With r2SCAN on r2SCAN+rVV10 geometries, we obtain for a surface P atom (bonded to 3 In, and to Hf of the adsorbate; 0.1 Å below the adsorbate-free surface's top heavy atom) beside intact adsorbed Hf(NMe2)4 on pristine InP(110) (coverage 0.68 per nm²) a P Bader charge (ground state) of -1.08 e and a Bader charge on P in the core-hole state, including the charge of the hole of -1.02 e. Calculations on Ga_P in zinc-blende gallium phosphide [F-43m, No. 216] (charge -2, atom: P with 4 Ga at 2.33 to 2.39 Å, 3.9 Å from the defect) with r2SCAN meta-GGA yield a net Bader charge on P in the ground state of -0.80 e and a change in P Bader charge relative to the perfect crystal of 0.00 e.